Relaxed structures from a DFT study of these cases:
- an N vacancy with added Cl near the interface of Si3N4 on Si(001)
- an N vacancy near the interface of Si3N4 on Si(001)

They can include metastable forms and reference structures, such as a clean host or a free molecule. Learned potentials proposed many of the starting structures, and made any amorphous part.

A periodic cell (ClH18N71Si163, charge +1, net moment 1 μB), relaxed in r2SCAN:
253
Lattice="11.5491 0 0 0 11.5491 0 0.5542 0.4135 28.1478" pbc="T T T"
N 6.855 3.535 0.025
N 11.392 5.032 0.094
Si 6.563 8.957 0.059
N 6.554 10.645 0.124
H 0.105 5.993 0.282
N 4.034 3.932 0.473
N 4.157 0.226 0.579
Si 9.712 0.458 0.807
Si 9.918 4.56 0.987
Si 9.714 8.466 0.985
Si 2.476 3.462 1.155
Si 5.64 3.799 1.218
Si 2.55 11.519 1.245
Si 2.814 7.725 1.32
Si 5.646 11.419 1.419
Si 5.208 7.833 1.548
Si 9.967 2.37 2.218
Si 2.124 5.666 2.34
Si 9.765 6.391 2.381
Si 5.885 5.809 2.508
Si 9.627 10.207 2.489
Si 5.995 1.919 2.577
Si 2.163 9.634 2.573
Si 2.267 1.803 2.707
Si 5.716 9.678 2.93
Si 8.038 2.161 3.721
Si 0.185 6.057 3.697
Si 0.203 2.147 3.783
Si 7.871 6.049 3.772
Si 0.101 9.883 3.762
Si 3.964 5.772 3.883
Si 7.823 9.847 3.954
Si 4.147 1.929 4.051
Si 3.838 9.732 4.217
Si 0.189 4.107 5.099
Si 7.932 4.076 5.11
Si 0.171 7.926 5.135
Si 0.17 0.223 5.184
Si 7.895 0.271 5.218
Si 7.854 7.885 5.238
Si 4.048 3.925 5.292
Si 3.951 7.698 5.313
Si 4.006 0.12 5.485
Si 6.021 4.027 6.546
Si 9.837 4.052 6.499
Si 9.814 7.857 6.543
Si 9.816 0.177 6.584
Si 2.067 4.027 6.553
Si 2.024 7.845 6.606
Si 5.932 7.837 6.592
Si 2.015 0.201 6.678
Si 6.013 0.186 6.67
Si 9.822 2.146 7.897
Si 2.061 5.927 7.946
Si 5.972 5.924 7.94
Si 9.826 5.939 7.911
Si 9.814 9.771 7.933
Si 2.044 2.15 7.975
Si 5.98 2.144 7.964
Si 2.072 9.768 7.963
Si 5.976 9.76 7.959
Si 4.014 2.149 9.281
Si 7.918 2.141 9.288
Si 11.693 2.145 9.335
Si 7.901 5.929 9.273
Si 11.718 5.926 9.319
Si 4.017 5.952 9.27
Si 7.893 9.748 9.314
Si 11.721 9.748 9.336
Si 4.026 9.777 9.29
Si 4.027 0.182 10.586
Si 7.903 0.189 10.588
Si 11.723 0.174 10.616
Si 4.01 4.064 10.662
Si 7.894 4.051 10.681
Si 11.722 4.056 10.723
Si 4.028 7.846 10.673
Si 7.892 7.808 10.67
Si 11.734 7.815 10.718
Si 2.112 0.195 11.946
Si 5.964 0.214 11.909
Si 5.936 4.066 12.011
Si 5.962 7.812 12.029
Si 9.807 11.672 11.958
Si 2.12 4.079 12.072
Si 9.801 4.061 12.065
Si 2.125 7.84 12.087
Si 9.79 7.786 12.053
Si 6.042 9.829 13.216
Si 2.158 2.103 13.331
Si 5.894 2.12 13.304
Si 9.819 2.061 13.265
Si 9.799 9.742 13.318
Si 2.093 9.85 13.322
Si 5.925 5.913 13.489
Si 9.779 5.928 13.53
Si 2.147 5.939 13.558
Si 7.865 2.014 14.529
Si 4.121 9.956 14.486
Si 11.754 2.037 14.592
Si 7.89 9.732 14.669
Si 11.705 9.771 14.684
Si 4.023 2.191 14.782
Si 7.819 5.855 14.899
Si 11.732 5.975 14.896
Si 4.079 5.968 15.012
Si 4.158 8.195 15.949
Si 7.887 11.715 15.93
Si 11.645 3.873 16.027
Si 11.597 11.72 15.987
Si 4.14 11.753 16.004
Si 7.864 3.747 16.062
Si 7.782 7.865 16.146
Si 11.834 7.967 16.213
Si 4.083 3.928 16.469
Si 2.092 11.147 16.883
H 9.629 9.788 17.151
Si 9.702 0.708 17.32
Si 9.786 3.178 17.292
Si 9.752 8.294 17.303
Si 2.356 8.57 17.352
Si 6.065 11.685 17.389
Si 1.871 3.897 17.52
Si 5.917 8.514 17.463
Si 6.181 3.226 17.646
N 6.081 10.12 18.183
N 2.121 10.118 18.277
N 6.269 1.554 18.453
Cl 1.959 1.722 18.552
N 2.754 7.366 18.554
N 5.649 7.362 18.741
H 6.386 6.668 18.831
N 9.783 4.022 18.879
H 6.804 10.074 18.912
N 6.634 4.334 18.956
N 1.289 4.642 18.976
H 11.575 7.23 18.957
Si 4.177 6.822 19.417
Si 9.879 11.147 19.437
N 3.995 5.086 19.456
N 11.113 9.923 19.48
Si 1.358 7.341 19.581
Si 9.813 8.705 19.611
Si 8.206 4.079 19.688
Si 11.289 4.282 19.766
Si 1.236 10.142 19.788
N 8.706 10.051 20.1
Si 6.407 1.683 20.223
Si 5.351 4.289 20.201
Si 2.462 4.93 20.318
N 10.503 0.841 20.414
Si 0.572 1.306 20.435
H 9.864 1.624 20.56
N 7.817 2.625 20.629
N 1.658 8.751 20.568
N 5.091 2.693 20.705
N 0.454 2.951 20.678
N 1.741 6.36 20.881
H 3.997 10.291 20.879
N 1.517 11.507 20.91
N 9.286 7.766 20.989
N 8.378 5.063 21.096
H 6.114 8.66 21.05
N 4.165 7.169 21.196
N 10.938 5.108 21.272
N 5.986 0.554 21.507
H 6.51 5.784 21.604
Si 2.599 7.752 21.562
Si 8.336 9.21 21.605
N 5.775 5.089 21.674
Si 9.574 6.173 21.697
N 6.612 9.211 21.749
N 3.084 4.37 21.835
N 3.984 10.396 21.896
Si 8.27 3.611 22.016
Si 11.228 3.565 22.088
Si 4.88 1.788 22.167
Si 4.29 5.706 22.235
Si 5.703 10.568 22.308
Si 2.665 11.457 22.306
N 3.158 1.569 22.375
N 9.773 2.828 22.4
H 11.599 8.771 22.503
H 11.048 11.456 22.823
Si 2.504 3.107 22.863
N 11.309 7.974 23.059
N 2.419 8.088 23.147
N 0.812 3.041 23.219
N 8.969 9.547 23.225
N 9.281 6.426 23.427
N 7.966 3.817 23.727
N 5.434 2.03 23.819
Si 9.82 8.093 23.843
N 10.899 11.507 23.828
N 8.222 0.951 23.852
Si 9.091 2.428 23.919
N 4.218 5.945 23.931
Si 1.104 7.431 23.949
N 2.11 10.831 23.859
N 6.055 10.821 24.011
N 1.353 5.785 24.101
Si 9.225 11.084 24.185
H 4.451 7.921 24.252
N 3.078 3.528 24.394
Si 2.676 9.234 24.371
Si 6.588 0.882 24.451
Si 8.382 5.336 24.496
H 0.6 5.285 24.571
N 4.315 8.816 24.713
Si 2.822 5.206 24.763
Si 0.797 11.535 24.808
Si 11.977 2.742 24.853
N 7.037 6.311 24.896
Si 5.495 5.642 25.037
N 10.271 2.512 25.079
Si 4.467 2.795 25.084
Si 5.569 9.768 25.306
N 1.402 8.422 25.354
N 1.29 1.486 25.541
N 10.095 8.402 25.563
N 5.237 4.139 25.802
N 11.943 4.085 25.908
N 8.802 10.84 25.855
N 9.114 4.891 26.017
N 6.577 1.016 26.191
N 11.884 10.709 26.173
N 3.923 1.729 26.321
Si 10.301 3.726 26.261
N 6.983 8.844 26.288
Si 11.661 9.031 26.289
Si 8.817 9.229 26.365
N 2.81 5.341 26.498
Si 6.765 7.082 26.459
N 4.747 10.583 26.525
N 5.191 6.519 26.584
Si 5.038 0.636 27.01
Si 2.305 1.717 26.953
H 4.061 10.033 27.025
Si 8.002 11.943 27.037
Si 4.438 5.063 27.085
Si 1.412 4.576 27.171
H 10.256 3.254 27.641
Si 8.582 5.088 27.691
N 7.794 6.59 27.696
N 9.044 1.329 27.897
N 2.053 3.182 27.944
Si 12 11.072 27.851
H 2.992 8.326 28.036
N 2.039 11.882 28.002
H 7.748 2.981 28.117
H 8.385 7.318 28.086
N 8.844 9.008 28.073
N 11.607 9.238 28.05

A periodic cell (ClH18N71Si163), relaxed in r2SCAN:
253
Lattice="11.5491 0 0 0 11.5491 0 0.5542 0.4135 28.1478" pbc="T T T"
N 6.852 3.526 0.025
N 11.39 5.021 0.089
Si 6.56 8.946 0.058
N 6.551 10.635 0.125
H 0.103 5.981 0.279
N 4.031 3.918 0.473
N 4.153 0.22 0.579
Si 9.706 0.448 0.811
Si 9.915 4.55 0.983
Si 9.707 8.458 0.99
Si 2.47 3.453 1.152
Si 5.636 3.79 1.218
Si 2.545 11.513 1.245
Si 2.808 7.717 1.321
Si 5.642 11.41 1.419
Si 5.203 7.825 1.547
Si 9.961 2.363 2.22
Si 2.118 5.657 2.34
Si 9.759 6.38 2.381
Si 5.879 5.8 2.509
Si 9.619 10.199 2.493
Si 5.99 1.912 2.579
Si 2.157 9.627 2.572
Si 2.258 1.799 2.706
Si 5.71 9.669 2.93
Si 8.031 2.156 3.724
Si 0.179 6.048 3.698
Si 0.195 2.143 3.786
Si 7.864 6.042 3.774
Si 0.094 9.876 3.763
Si 3.958 5.765 3.884
Si 4.138 1.927 4.049
Si 7.814 9.841 3.957
Si 3.831 9.726 4.216
Si 0.179 4.102 5.106
Si 7.922 4.07 5.116
Si 0.163 7.919 5.136
Si 0.162 0.218 5.184
Si 7.886 0.266 5.221
Si 7.846 7.878 5.241
Si 4.039 3.921 5.296
Si 3.943 7.693 5.314
Si 3.994 0.117 5.48
Si 9.825 4.049 6.509
Si 9.807 7.851 6.545
Si 9.808 0.174 6.584
Si 2.058 4.024 6.56
Si 6.011 4.022 6.554
Si 2.016 7.84 6.61
Si 5.923 7.832 6.595
Si 2.006 0.199 6.679
Si 5.998 0.185 6.667
Si 9.811 2.138 7.904
Si 5.962 5.922 7.948
Si 9.812 5.938 7.923
Si 9.809 9.768 7.93
Si 2.035 2.145 7.98
Si 5.966 2.136 7.969
Si 2.051 5.925 7.955
Si 2.063 9.767 7.964
Si 5.959 9.761 7.953
Si 4.003 2.146 9.291
Si 7.904 2.132 9.293
Si 11.683 2.143 9.342
Si 4.007 5.949 9.28
Si 7.885 5.932 9.29
Si 11.707 5.924 9.327
Si 11.713 9.748 9.338
Si 4.013 9.774 9.293
Si 7.88 9.752 9.295
Si 4.015 0.177 10.595
Si 7.893 0.174 10.59
Si 11.717 0.172 10.625
Si 7.877 4.04 10.685
Si 3.998 4.061 10.674
Si 11.713 4.052 10.732
Si 4.012 7.847 10.683
Si 7.866 7.835 10.667
Si 11.721 7.819 10.722
Si 5.956 0.211 11.913
Si 2.103 0.201 11.962
Si 5.925 4.065 12.021
Si 5.945 7.827 12.044
Si 9.765 7.804 12.038
Si 9.798 11.678 11.965
Si 2.109 4.08 12.086
Si 9.783 4.059 12.06
Si 2.11 7.819 12.099
Si 5.886 2.109 13.306
Si 9.824 2.063 13.273
Si 9.79 9.749 13.33
Si 2.068 9.839 13.319
Si 6 9.845 13.254
Si 2.162 2.104 13.352
Si 5.9 5.925 13.486
Si 9.751 5.947 13.489
Si 2.128 5.931 13.586
Si 7.863 2.02 14.528
Si 4.064 9.955 14.536
Si 11.753 2.053 14.613
Si 7.875 9.734 14.68
Si 11.696 9.738 14.703
Si 4.039 2.208 14.801
Si 7.807 5.848 14.876
Si 11.671 5.939 14.872
Si 4.071 5.933 15.036
Si 7.884 11.722 15.935
Si 11.686 3.886 16.042
Si 4.128 8.169 15.969
Si 11.617 11.707 15.984
Si 4.09 11.775 16.044
Si 7.877 3.751 16.067
Si 7.772 7.852 16.14
Si 11.83 7.9 16.218
Si 4.044 3.927 16.484
H 9.63 9.771 17.167
Si 2.058 11.449 17.162
Si 9.715 0.711 17.319
Si 9.816 3.185 17.261
Si 1.9 4.778 17.277
Si 9.748 8.275 17.298
Si 2.338 8.521 17.396
Si 6.053 11.683 17.391
Si 5.906 8.508 17.467
Si 6.165 3.231 17.611
N 6.072 10.114 18.183
N 2.096 10.114 18.26
N 6.268 1.544 18.45
Cl 1.817 1.63 18.532
N 2.759 7.402 18.645
H 6.365 6.632 18.788
N 5.66 7.366 18.761
N 9.792 4.01 18.866
N 6.632 4.324 18.949
H 6.801 10.067 18.908
N 1.289 4.692 18.995
H 11.569 7.235 19.01
Si 9.868 11.129 19.437
N 4.001 5.106 19.481
Si 4.194 6.833 19.457
N 11.106 9.903 19.484
Si 9.81 8.681 19.606
Si 8.213 4.063 19.666
Si 11.315 4.268 19.733
Si 1.347 7.314 19.651
Si 1.224 10.116 19.808
N 8.696 10.022 20.093
Si 6.404 1.675 20.209
Si 5.355 4.281 20.192
Si 2.453 4.927 20.318
Si 0.55 1.259 20.432
N 10.478 0.793 20.46
H 9.845 1.581 20.606
N 7.816 2.612 20.62
N 1.645 8.745 20.617
N 5.089 2.683 20.701
N 0.455 2.913 20.654
H 3.991 10.266 20.892
N 1.505 11.472 20.939
N 1.763 6.357 20.953
N 9.296 7.748 20.995
N 8.382 5.048 21.084
H 6.113 8.64 21.065
N 4.189 7.175 21.23
N 10.946 5.081 21.263
N 5.984 0.542 21.503
H 6.514 5.764 21.607
Si 2.622 7.755 21.595
Si 8.338 9.191 21.601
N 5.783 5.067 21.679
Si 9.584 6.146 21.687
N 3.09 4.347 21.834
N 6.614 9.196 21.757
N 3.983 10.377 21.909
Si 8.271 3.598 22
Si 11.231 3.54 22.06
Si 4.878 1.776 22.158
Si 4.295 5.684 22.234
Si 5.705 10.557 22.305
Si 2.659 11.436 22.315
N 3.159 1.548 22.379
N 9.774 2.812 22.391
H 11.608 8.743 22.485
H 11.047 11.444 22.825
Si 2.504 3.089 22.855
N 11.319 7.971 23.075
N 0.81 3.025 23.208
N 2.431 8.085 23.179
N 8.969 9.533 23.225
N 9.286 6.41 23.422
N 7.969 3.805 23.717
N 5.433 2.018 23.817
Si 9.822 8.08 23.839
N 10.897 11.494 23.83
N 8.221 0.939 23.852
Si 9.092 2.416 23.906
N 4.218 5.925 23.933
N 2.115 10.82 23.881
Si 1.111 7.424 23.962
N 6.055 10.811 24.013
N 1.355 5.778 24.106
Si 9.224 11.071 24.182
H 4.452 7.915 24.263
Si 6.587 0.874 24.448
N 3.07 3.51 24.393
Si 2.679 9.227 24.399
Si 8.384 5.322 24.486
H 0.595 5.273 24.557
N 4.318 8.801 24.739
Si 11.976 2.732 24.841
Si 2.822 5.189 24.759
Si 0.792 11.523 24.813
N 7.037 6.296 24.894
Si 5.495 5.623 25.035
N 10.269 2.501 25.071
Si 4.462 2.78 25.078
Si 5.574 9.76 25.309
N 1.403 8.409 25.377
N 1.282 1.477 25.544
N 10.091 8.388 25.566
N 5.236 4.121 25.801
N 11.941 4.072 25.902
N 8.798 10.828 25.855
N 9.11 4.876 26.013
N 6.575 1.007 26.191
N 11.873 10.7 26.179
N 3.918 1.716 26.319
Si 10.3 3.712 26.254
N 6.983 8.831 26.29
Si 11.654 9.021 26.295
Si 8.815 9.217 26.364
N 2.81 5.325 26.496
Si 6.765 7.067 26.455
N 4.752 10.574 26.532
N 5.194 6.5 26.585
Si 2.3 1.707 26.95
Si 5.036 0.629 27.009
H 4.068 10.021 27.031
Si 8 11.932 27.035
Si 4.437 5.046 27.082
Si 1.409 4.564 27.164
H 10.255 3.243 27.635
Si 8.58 5.075 27.685
N 7.795 6.578 27.694
N 9.039 1.318 27.899
N 2.048 3.171 27.942
Si 11.994 11.063 27.855
H 2.987 8.317 28.036
N 2.034 11.873 28.002
H 7.743 2.971 28.116
H 8.387 7.307 28.081
N 8.84 8.998 28.074
N 11.601 9.23 28.058

A periodic cell (ClH18N71Si163, charge +2), relaxed in r2SCAN:
253
Lattice="11.5491 0 0 0 11.5491 0 0.5542 0.4135 28.1478" pbc="T T T"
N 6.848 3.52 0.023
N 11.395 5.011 0.069
Si 6.56 8.945 0.053
N 6.56 10.634 0.128
H 0.086 5.984 0.222
N 4.028 3.922 0.463
N 4.158 0.223 0.576
Si 9.712 0.448 0.799
Si 9.925 4.542 0.97
Si 9.708 8.453 0.987
Si 2.469 3.453 1.136
Si 5.632 3.794 1.21
Si 2.55 11.519 1.238
Si 2.809 7.729 1.321
Si 5.648 11.415 1.412
Si 5.204 7.834 1.547
Si 9.968 2.366 2.212
Si 2.12 5.667 2.332
Si 9.765 6.378 2.37
Si 5.881 5.808 2.5
Si 9.621 10.204 2.486
Si 5.993 1.921 2.575
Si 2.161 9.639 2.576
Si 2.266 1.809 2.703
Si 5.715 9.68 2.93
Si 8.037 2.175 3.716
Si 0.184 6.067 3.687
Si 0.202 2.161 3.778
Si 7.869 6.057 3.761
Si 0.095 9.899 3.757
Si 3.962 5.783 3.877
Si 4.147 1.946 4.047
Si 7.819 9.863 3.954
Si 3.838 9.75 4.216
Si 0.188 4.126 5.096
Si 7.931 4.093 5.107
Si 0.169 7.941 5.126
Si 0.168 0.243 5.18
Si 7.895 0.29 5.216
Si 7.855 7.896 5.231
Si 4.05 3.943 5.293
Si 3.954 7.713 5.307
Si 4.007 0.14 5.484
Si 2.066 4.056 6.548
Si 6.025 4.057 6.549
Si 9.834 4.082 6.497
Si 9.814 7.884 6.536
Si 9.816 0.21 6.581
Si 2.023 7.873 6.595
Si 5.935 7.863 6.586
Si 2.013 0.231 6.672
Si 6.016 0.216 6.67
Si 9.821 2.18 7.898
Si 2.063 5.961 7.939
Si 5.978 5.959 7.946
Si 9.828 5.972 7.915
Si 9.822 9.804 7.921
Si 2.044 2.181 7.969
Si 5.984 2.175 7.966
Si 2.074 9.798 7.952
Si 5.982 9.787 7.953
Si 4.014 2.191 9.273
Si 7.92 2.188 9.296
Si 11.693 2.19 9.331
Si 4.015 5.995 9.264
Si 7.907 5.983 9.286
Si 11.722 5.97 9.318
Si 4.027 9.812 9.276
Si 7.905 9.789 9.304
Si 11.725 9.787 9.329
Si 4.026 0.221 10.566
Si 7.915 0.225 10.583
Si 11.725 0.218 10.605
Si 4.006 4.108 10.655
Si 7.901 4.1 10.693
Si 11.727 4.101 10.721
Si 4.028 7.891 10.668
Si 7.921 7.874 10.684
Si 11.741 7.864 10.716
Si 2.117 0.252 11.931
Si 5.959 0.26 11.888
Si 5.927 4.14 12.004
Si 5.969 7.871 12.014
Si 9.818 11.722 11.961
Si 2.122 4.136 12.074
Si 9.813 4.121 12.075
Si 2.127 7.89 12.09
Si 9.819 7.851 12.087
Si 6.062 9.887 13.207
Si 9.835 2.112 13.259
Si 2.168 2.153 13.321
Si 5.919 2.167 13.265
Si 2.08 9.915 13.307
Si 9.838 9.819 13.358
Si 5.938 5.994 13.482
Si 2.156 5.999 13.566
Si 9.806 5.982 13.556
Si 7.872 2.054 14.512
Si 4.102 10.019 14.474
Si 11.768 2.107 14.596
Si 7.891 9.759 14.671
Si 11.745 9.844 14.747
Si 4.042 2.325 14.762
Si 7.827 5.896 14.892
Si 11.763 6.024 14.935
Si 4.094 6.104 14.998
Si 4.359 0.316 15.837
Si 7.873 11.749 15.898
Si 11.559 0.276 16.026
Si 7.885 3.782 16.042
Si 4.106 8.329 16.007
Si 11.681 3.902 16.058
Si 7.765 7.895 16.144
Si 11.829 8.03 16.258
Si 4.155 4.098 16.42
H 9.591 9.8 17.2
Si 9.787 3.184 17.281
Si 9.727 8.304 17.317
Si 9.631 0.71 17.384
Si 2.307 8.734 17.438
Si 6.066 11.725 17.415
Si 1.987 3.945 17.479
Si 5.91 8.567 17.48
Si 6.211 3.28 17.632
Si 1.23 11.812 17.994
Cl 2.814 1.833 18.235
N 6.099 10.171 18.193
N 6.277 1.592 18.432
N 1.958 10.272 18.35
N 2.749 7.459 18.562
N 5.633 7.409 18.741
N 9.773 4.034 18.84
H 6.399 6.757 18.891
H 11.583 7.165 18.919
H 6.809 10.115 18.94
N 6.655 4.353 18.956
N 1.339 4.545 18.966
N 4.012 5.105 19.43
Si 4.168 6.85 19.422
Si 1.342 7.316 19.583
Si 9.745 8.628 19.632
N 11.024 9.851 19.566
Si 9.763 11.074 19.555
Si 8.223 4.066 19.691
Si 11.302 4.174 19.715
Si 1.139 10.106 19.94
N 8.58 9.925 20.081
Si 6.409 1.679 20.221
Si 5.365 4.292 20.192
Si 11.941 1.068 20.256
Si 2.488 4.9 20.3
N 11.907 2.749 20.52
N 7.816 2.61 20.613
N 1.608 8.69 20.607
N 10.328 0.627 20.685
N 5.1 2.691 20.697
N 1.748 6.316 20.854
H 3.974 10.288 20.891
H 9.744 1.408 20.981
N 9.27 7.684 21.007
N 1.454 11.448 21.019
N 8.406 5.02 21.11
H 6.051 8.599 21.109
N 10.979 4.987 21.231
N 4.154 7.159 21.196
N 5.982 0.525 21.482
H 6.529 5.779 21.606
Si 2.581 7.707 21.581
Si 8.287 9.121 21.635
N 5.787 5.091 21.659
Si 9.627 6.095 21.708
N 3.103 4.335 21.809
N 6.567 9.147 21.798
N 3.967 10.376 21.909
Si 11.238 3.408 21.991
Si 8.28 3.567 22.017
Si 4.885 1.762 22.156
Si 4.298 5.687 22.228
Si 5.683 10.54 22.315
Si 2.643 11.434 22.336
N 3.177 1.536 22.365
N 9.765 2.76 22.393
H 11.594 8.773 22.55
Si 2.515 3.064 22.835
H 11.027 11.463 22.821
N 11.311 7.943 23.06
N 0.821 2.971 23.155
N 2.42 8.06 23.162
N 8.952 9.486 23.232
N 9.324 6.361 23.436
N 7.975 3.773 23.724
N 8.22 0.909 23.85
N 5.444 2.009 23.806
N 10.894 11.457 23.832
Si 9.094 2.381 23.919
N 4.227 5.916 23.92
Si 9.824 8.043 23.852
N 2.122 10.803 23.898
Si 1.103 7.402 23.96
N 6.044 10.802 24.013
N 1.364 5.755 24.064
Si 9.224 11.041 24.183
H 4.453 7.895 24.267
Si 6.588 0.858 24.449
N 3.072 3.498 24.37
Si 2.677 9.206 24.39
H 0.601 5.234 24.49
Si 8.397 5.289 24.497
Si 2.825 5.176 24.742
N 4.314 8.787 24.731
Si 11.988 2.714 24.808
Si 0.789 11.503 24.814
N 7.054 6.277 24.887
Si 5.507 5.612 25.025
N 10.284 2.481 25.063
Si 4.464 2.768 25.066
Si 5.568 9.746 25.31
N 1.398 8.387 25.367
N 1.285 1.463 25.529
N 10.094 8.37 25.571
N 5.235 4.111 25.787
N 11.957 4.062 25.864
N 8.801 10.812 25.857
N 9.118 4.844 26.021
N 6.578 0.997 26.188
Si 10.323 3.692 26.248
N 11.877 10.683 26.182
N 3.92 1.706 26.307
N 6.984 8.82 26.29
Si 11.658 9.004 26.298
Si 6.775 7.055 26.449
Si 8.816 9.204 26.366
N 2.813 5.321 26.476
N 4.757 10.561 26.538
N 5.201 6.491 26.569
Si 2.3 1.698 26.936
Si 5.038 0.621 27.003
H 4.06 10.016 27.029
Si 8.006 11.925 27.031
Si 1.412 4.555 27.139
Si 4.438 5.041 27.067
H 10.316 3.238 27.636
Si 8.584 5.061 27.685
N 7.803 6.566 27.689
N 9.046 1.32 27.887
N 2.051 3.167 27.927
Si 12 11.052 27.854
H 2.987 8.333 28.037
N 2.036 11.871 28
H 7.732 2.964 28.111
H 8.39 7.296 28.081
N 8.84 8.99 28.077
N 11.607 9.218 28.063
